Computed values

Within RPBE//r2SCAN+rVV10, the removal of one surface atom as SiH2(g) on Si(111):H (one H atop each top-layer Si atom) at an added H coverage of 6.9 per nm² (cell area 1.15 nm²) (remark: not checked against measurements; a rebuilt layer, which a real surface needn't reach; an upper bound) is found to have an E_removal (easiest site found, any ligands from the surface) of 1.76 eV.